Computed values

Crystal  System  Theory  Remark  Kinetic energy carried by the projectile 0.8 fs into the trajectory [eV]  Kinetic energy carried by the projectile 5 fs into the trajectory [eV]  Kinetic energy carried by the projectile 9.2 fs into the trajectory [eV]  Kinetic energy carried by the projectile 13.5 fs into the trajectory [eV]  Kinetic energy carried by the projectile 16.1 fs into the trajectory [eV]  Kinetic energy carried by the projectile 19.2 fs into the trajectory [eV]
F/SiO2(101) (α-cristobalite, F coverage 4.9 nm⁻²)  one impact of a neutral 50 eV Ar atom, incident along the normal, aimed at a point 0.1 Å from the highest Si atom, on a line that passes 0.72 Å from F 1.3 Å above the top and 0.10 Å from Si 0.1 Å below the top, slab at 0 K, depths below the host's highest atom, negative above it  r²SCAN molecular dynamics  one trajectory, not a mean  50.01  49.84  48.11  38.09  28.02  21.53